{"compound": "Ag₃F₃O₃Se", "space_group": "R3, rhombohedral", "method": "r²SCAN", "enthalpy of formation [eV/atom]": -0.84}
{"compound": "Pt₂S₂Se₄Ti", "space_group": "Cm, monoclinic", "method": "r2SCAN+rVV10", "remark": "doubtful: it includes the strain energy of another functional's geometry", "enthalpy of formation [eV/atom]": -0.75}
{"compound": "H₄I₄SeTe₃Zr₄", "space_group": "R3m, rhombohedral", "method": "rVV10", "enthalpy of formation [eV/atom]": -0.97}
{"compound": "LaO₄Y₂", "space_group": "Cmcm, orthorhombic", "method": "PBEsol", "enthalpy of formation [eV/atom]": -3.37}
{"compound": "C₂Mn₆O", "space_group": "P4₂/mnm, tetragonal", "method": "PBEsol", "enthalpy of formation [eV/atom]": -0.22}
{"compound": "Cd₂Mg₂S₃Se", "space_group": "Cmm2, orthorhombic", "method": "MACE-MPA-0 (machine-learned potential)", "enthalpy of formation [eV/atom]": -1.00}
{"compound": "BeHg₃Se₃Te", "space_group": "Amm2, orthorhombic", "method": "r2SCAN-L", "enthalpy of formation [eV/atom]": -0.20}
{"compound": "AlCoRuZr", "space_group": "F4̄3m, cubic", "method": "r2SCAN-L", "enthalpy of formation [eV/atom]": -0.62}
{"compound": "Fe4MnPdPt4Ni2", "space_group": "P4mm", "method": "r²SCAN", "enthalpy of formation [eV/atom]": -0.26}
{"compound": "Y3PS2", "space_group": "C2/m", "system": "C2/m order", "method": "LDA", "remark": "doubtful: it includes the strain energy of another functional's geometry", "enthalpy of formation [eV/atom]": -2.13}
{"compound": "Al₆Ir₅", "space_group": "Immm, orthorhombic", "method": "HSE06", "remark": "doubtful: it includes the strain energy of another functional's geometry", "enthalpy of formation [eV/atom]": -1.09}
{"compound": "CoLiO₆Si₂", "space_group": "R3, rhombohedral", "method": "r²SCAN", "enthalpy of formation [eV/atom]": -2.35}
{"compound": "AgCu", "space_group": "P4/mmm, tetragonal", "method": "WC", "enthalpy of formation [eV/atom]": 0.09}
{"compound": "Co₃Fe₂Ge", "space_group": "P3̄m1, trigonal", "method": "r²SCAN", "enthalpy of formation [eV/atom]": -0.23}
{"compound": "Hf₁₀PdPt", "space_group": "C2/m, monoclinic", "method": "HSE06", "enthalpy of formation [eV/atom]": -0.23}
{"compound": "VMnCoGe", "space_group": "P4mm", "method": "MACE-MPA-0 (machine-learned potential)", "enthalpy of formation [eV/atom]": -0.22}
{"compound": "PoTi", "space_group": "P6₃/mmc, hexagonal", "method": "rev-vdW-DF2", "enthalpy of formation [eV/atom]": 0.03}
{"compound": "S₄Sr₂V", "space_group": "I4/mmm, tetragonal", "method": "r²SCAN", "enthalpy of formation [eV/atom]": -1.74}
{"compound": "CdPb3S3Se", "space_group": "R3m", "method": "SevenNet-0 (machine-learned potential)", "enthalpy of formation [eV/atom]": -0.53}
{"compound": "Al₄B₂P₅Sb", "space_group": "P3m1, trigonal", "method": "rMS-RPBEl", "remark": "doubtful: it includes the strain energy of another functional's geometry", "enthalpy of formation [eV/atom]": -0.18}
{"compound": "Cl₈CsF₄K₃", "space_group": "I4/mmm, tetragonal", "method": "PBEsol", "enthalpy of formation [eV/atom]": -1.44}
{"compound": "GeMgN₂", "space_group": "R3̄m, rhombohedral", "method": "PET-OMat-S (machine-learned potential)", "enthalpy of formation [eV/atom]": 0.05}
{"compound": "Pb₃Se₂Te", "space_group": "P31m, trigonal", "method": "r²SCAN", "enthalpy of formation [eV/atom]": -0.48}
{"compound": "Pt₂Se₅TeV", "space_group": "P3m1, trigonal", "method": "HSE06", "remark": "doubtful: it includes the strain energy of another functional's geometry", "enthalpy of formation [eV/atom]": -0.54}
{"compound": "Ce₃GeN", "space_group": "Pm3̄m, cubic", "method": "PBEsol", "enthalpy of formation [eV/atom]": -0.94}
{"compound": "Ge₄MnTe₅", "space_group": "I4, tetragonal", "method": "PBEsol", "remark": "not the ground state", "enthalpy of formation [eV/atom]": -0.06}
{"compound": "Hf₄N₃", "space_group": "C2/m, monoclinic", "method": "HSE06", "enthalpy of formation [eV/atom]": -1.55}
{"compound": "GaNbO₄", "space_group": "Cmmm, orthorhombic", "method": "LDA", "enthalpy of formation [eV/atom]": -2.68}
{"compound": "Hf6P3Se4S2", "space_group": "C2/m", "method": "r2SCAN+D3(BJ)", "enthalpy of formation [eV/atom]": -1.57}
{"compound": "Co₅Zr", "space_group": "Cmmm, orthorhombic", "method": "r²SCAN", "remark": "doubtful", "enthalpy of formation [eV/atom]": -0.04}
{"compound": "AgAuTi₂", "space_group": "Pmma, orthorhombic", "method": "r²SCAN", "enthalpy of formation [eV/atom]": -0.28}
{"compound": "Hg₂O₇Zn₅", "space_group": "I4̄m2, tetragonal", "method": "PBEsol", "enthalpy of formation [eV/atom]": -1.09}